{"compound": "C17H18N2O3", "space_group": "P-1, triclinic", "method": "r²SCAN+rVV10", "electron mass (at 2° from a) [m_e]": 2.9, "electron mass (at 9° from [1−1−1]) [m_e]": 32}
{"compound": "TiO2", "space_group": "I4/mmm", "method": "r2SCAN", "mean Bader basin volume (Ti) [Å³]": 7.1, "mean Bader basin volume (O) [Å³]": 14.0}